Simulation summary

Formula	Symmetry	Case	Method	Remark	Computed widest band gap in the vicinity of the Fermi level [eV]	Total spin magnetic moment of the cell [μB]	Maximum local spin moment [μB]
NaBeSb	P63/mmc	Al substituting for Be, under -1.6% of biaxial strain in the (0001) plane, 1 in 8	HSE06	doubtful	0.975	0.000	0.000